InMgLiTeO6 (#33)
functional: r²SCAN+rVV10
shear modulus: 47 GPa
Young's modulus: 126 GPa

Sn8Pd4Ni3CoZr8 (#119)
functional: r2SCAN
shear modulus: 61 GPa
Young's modulus: 158 GPa

LaAgOTe (P4/nmm)
functional: r²SCAN+rVV10
shear modulus: 35 GPa
Young's modulus: 90 GPa

PdSeS (#14)
functional: r²SCAN+rVV10
shear modulus: 24 GPa
Young's modulus: 62 GPa

Al2GaIr4NaGe (#129)
functional: r²SCAN+rVV10
shear modulus: 60 GPa
Young's modulus: 154 GPa

lutetium copper zinc oxide (LuCuZn2O4) (#166)
functional: r2SCAN
shear modulus: 42 GPa
Young's modulus: 115 GPa

calcium lutetium copper sulfide (CaLuCuS3) (#62)
functional: r2SCAN
shear modulus: 36 GPa
Young's modulus: 92 GPa

cesium rubidium silver phosphide (Cs2Rb11Ag2P5) (#194)
functional: r²SCAN+rVV10
shear modulus: 5 GPa
Young's modulus: 15 GPa

Zr10RbO4N8 (#11)
functional: r2SCAN
shear modulus: 50 GPa
Young's modulus: 133 GPa

Mn2Co8Pt10B (R-3m)
functional: r2SCAN
shear modulus: 79 GPa
Young's modulus: 210 GPa

GaMg4AgY3K3Se3S9 (#1)
functional: r2SCAN
shear modulus: 23 GPa
Young's modulus: 60 GPa

ordered Hf0.25Ti0.75N (#139)
functional: r2SCAN
shear modulus: 187 GPa
Young's modulus: 461 GPa

Zr4Cu3N4S4 (#166)
functional: r2SCAN
shear modulus: 53 GPa
Young's modulus: 140 GPa

silver chromium oxide (Ag2CrO2) (#164)
functional: r2SCAN
shear modulus: 44 GPa
Young's modulus: 119 GPa

Ta4NbWRe4 (I4/mmm)
functional: r2SCAN
shear modulus: 133 GPa
Young's modulus: 345 GPa

LiAl5Sb5I (Pmn21)
functional: r²SCAN+rVV10
shear modulus: 22 GPa
Young's modulus: 56 GPa

Ba4Mn3PoP8O32 (#12)
functional: r²SCAN+U
shear modulus: 42 GPa
Young's modulus: 104 GPa

titanium molybdenum indium carbide (TiMo2In2C2) (#194)
functional: PBEsol
shear modulus: 86 GPa
Young's modulus: 221 GPa

MgSi2B12 (#62)
functional: r2SCAN
shear modulus: 150 GPa
Young's modulus: 348 GPa

MgCaSiS4 (#62)
functional: r2SCAN
shear modulus: 22 GPa
Young's modulus: 59 GPa

MoSeS (Pnnm)
functional: r2SCAN
shear modulus: 27 GPa
Young's modulus: 65 GPa

stannite Cu2HgSiTe4 (I-42m)
functional: PBEsol
shear modulus: 23 GPa
Young's modulus: 61 GPa

Mg5N3 (Cmcm)
functional: r²SCAN+rVV10
shear modulus: 65 GPa
Young's modulus: 159 GPa

Ca-Re compound Ca4Re25 (#217)
functional: r2SCAN
shear modulus: 103 GPa
Young's modulus: 274 GPa

Lu3SeS (#129)
functional: r²SCAN+D4
shear modulus: 51 GPa
Young's modulus: 128 GPa

sodium lithium tin nitride (NaLiSn2N2) (#6)
functional: r²SCAN+rVV10
shear modulus: 32 GPa
Young's modulus: 81 GPa

TiSiAs (Pnma)
functional: r2SCAN
shear modulus: 89 GPa
Young's modulus: 217 GPa

ScTe4 (P4/mcc)
functional: r²SCAN+rVV10
shear modulus: 21 GPa
Young's modulus: 51 GPa

thulium gold sulfide (TmAuS2) (#62)
functional: r2SCAN
shear modulus: 19 GPa
Young's modulus: 51 GPa

garnet-type Al2Co3Si3O12
functional: r²SCAN+U
shear modulus: 95 GPa
Young's modulus: 244 GPa

nickel tellurite (#182)
functional: r²SCAN+U
shear modulus: 20 GPa
Young's modulus: 49 GPa

Cu5MnSe4 (Imma)
functional: r2SCAN
shear modulus: 17 GPa
Young's modulus: 47 GPa